Formula & Symmetry & Case & Theory & Remark & Principal ²⁷Al hyperfine value (smallest in size) [MHz] & Principal ²⁷Al hyperfine value (middle in size) [MHz] & Principal ²⁷Al hyperfine value (largest in size) [MHz] \\
\hline
aluminium nitride (AlN) & - & B–Y complex (B_Al–Y_Al), charge +1, spin 1/2, about Cs symmetry, nucleus: Al with 4 N at 1.87 to 1.89 Å, 4.61 Å from the atom with the most spin, mean of 2 alike & HSE06 hybrid DFT & the isotropic part lacks core polarization & 2.12 & 2.15 & 5.64 \\
α-Al2O3 & R-3c & Li on Al's site, charge -1, spin 1/2, about C1 symmetry, nucleus: Al with 6 O at 1.86 to 2.01 Å, 2.01 Å from the atom with the most spin & HSE06 hybrid DFT & the isotropic part lacks core polarization & -9.23 & -11.9 & -12.1 \\